DFT results

compound  space group  theory  result
HfAu6In  C2/m  r2SCAN  mean Bader basin volume (Hf) 12.7 Å³; mean Bader basin volume (Au) 19.5 Å³; mean Bader basin volume (In) 15.8 Å³
AlH$_2$P$_3$O$_{10}$·2H$_2$O  #13  r2SCAN+rVV10  mean Bader basin volume (Al) 3.1 Å³; mean Bader basin volume (H) 1.8 Å³; mean Bader basin volume (P) 2.8 Å³; mean Bader basin volume (O) 16.3 Å³
Mg$_2$Ga$_2$Te$_2$S$_3$  #164  r2SCAN+rVV10  mean Bader basin volume (Mg) 6.0 Å³; mean Bader basin volume (Ga) 15.5 Å³; mean Bader basin volume (Te) 38.9 Å³; mean Bader basin volume (S) 31.4 Å³
Sr$_2$Au$_4$Zn$_3$Ga  #115  r2SCAN  mean Bader basin volume (Sr) 19.1 Å³; mean Bader basin volume (Au) 27.6 Å³; mean Bader basin volume (Zn) 15.6 Å³; mean Bader basin volume (Ga) 17.6 Å³
TbAgSn  #186  r2SCAN  mean Bader basin volume (Tb) 18.6 Å³; mean Bader basin volume (Ag) 23.6 Å³; mean Bader basin volume (Sn) 29.2 Å³
YPd$_3$Ag$_2$  #65  r2SCAN  mean Bader basin volume (Y) 13.5 Å³; mean Bader basin volume (Pd) 18.7 Å³; mean Bader basin volume (Ag) 17.2 Å³
Ti$_5$Ga$_6$  #71  r2SCAN  mean Bader basin volume (Ti) 12.0 Å³; mean Bader basin volume (Ga) 19.3 Å³
Sc2Ru3Al  Cmmm  r2SCAN  mean Bader basin volume (Sc) 9.6 Å³; mean Bader basin volume (Ru) 21.8 Å³; mean Bader basin volume (Al) 7.0 Å³
MgZn$_2$Ga$_6$  #15  r2SCAN  mean Bader basin volume (Mg) 7.5 Å³; mean Bader basin volume (Zn) 16.4 Å³; mean Bader basin volume (Ga) 20.3 Å³
RaB$_2$O$_4$  #60  r2SCAN  mean Bader basin volume (Ra) 28.8 Å³; mean Bader basin volume (B) 1.8 Å³; mean Bader basin volume (O) 18.3 Å³
RaPd2S4  P21/m  r2SCAN  mean Bader basin volume (Ra) 30.3 Å³; mean Bader basin volume (Pd) 19.6 Å³; mean Bader basin volume (S) 23.2 Å³
Ca$_6$GeO$_8$  #225  r2SCAN  mean Bader basin volume (Ca) 11.8 Å³; mean Bader basin volume (Ge) 6.7 Å³; mean Bader basin volume (O) 16.1 Å³
lutetium oxyhydroxide  #11  r2SCAN  mean Bader basin volume (Lu) 11.8 Å³; mean Bader basin volume (O) 13.6 Å³; mean Bader basin volume (H) 2.3 Å³
RaTi(BO$_3$)$_2$  #166  r2SCAN  mean Bader basin volume (Ra) 26.7 Å³; mean Bader basin volume (Ti) 6.7 Å³; mean Bader basin volume (B) 1.6 Å³; mean Bader basin volume (O) 14.5 Å³
C$_7$H$_9$N$_2$NaO$_6$  #2  r2SCAN+rVV10  mean Bader basin volume (Na) 8.6 Å³; mean Bader basin volume (C) 8.6 Å³; mean Bader basin volume (O) 17.4 Å³; mean Bader basin volume (N) 11.0 Å³; mean Bader basin volume (H) 3.4 Å³
RbNa$_2$CrO$_4$  #121  r2SCAN+U  mean Bader basin volume (Rb) 24.7 Å³; mean Bader basin volume (Na) 9.2 Å³; mean Bader basin volume (Cr) 7.8 Å³; mean Bader basin volume (O) 18.3 Å³
Pt$_5$Zn$_2$Sn  #55  r2SCAN  mean Bader basin volume (Pt) 17.8 Å³; mean Bader basin volume (Zn) 10.2 Å³; mean Bader basin volume (Sn) 14.0 Å³
Ba2ZnSn2  C2/m  r2SCAN  mean Bader basin volume (Ba) 31.4 Å³; mean Bader basin volume (Zn) 25.7 Å³; mean Bader basin volume (Sn) 42.8 Å³
CeMnGe  #129  r2SCAN  mean Bader basin volume (Ce) 24.8 Å³; mean Bader basin volume (Mn) 14.6 Å³; mean Bader basin volume (Ge) 26.2 Å³
NaVO$_2$  #12  r2SCAN+U  mean Bader basin volume (Na) 7.5 Å³; mean Bader basin volume (V) 8.0 Å³; mean Bader basin volume (O) 13.2 Å³
CaRuSi$_3$  #107  r2SCAN  mean Bader basin volume (Ca) 12.9 Å³; mean Bader basin volume (Ru) 22.9 Å³; mean Bader basin volume (Si) 16.7 Å³
Ga$_2$GeCl$_8$  #12  r2SCAN+rVV10  mean Bader basin volume (Ga) 10.9 Å³; mean Bader basin volume (Ge) 16.8 Å³; mean Bader basin volume (Cl) 31.9 Å³
Sr$_5$TaN$_5$  #57  r2SCAN  mean Bader basin volume (Sr) 19.0 Å³; mean Bader basin volume (Ta) 13.1 Å³; mean Bader basin volume (N) 20.5 Å³
NbNi15Al4  P4/mmm  r2SCAN  mean Bader basin volume (Nb) 11.8 Å³; mean Bader basin volume (Ni) 12.7 Å³; mean Bader basin volume (Al) 5.1 Å³